| Crystal | Space group | System | Functional | Remark | Substitution energy [eV] |
|---|---|---|---|---|---|
| In5AlP5Sb | No. 156 | S atom occupying a P lattice site (site 2 of 5), on 1 of 15 sublattice sites | r2SCAN meta-GGA | doubtful | 0.29 |
| Sn6SiO8 | No. 216 | vanadium atom occupying a Si lattice site, on 1 of 4 sublattice sites | DFT (PBEsol) | doubtful | 1.73 |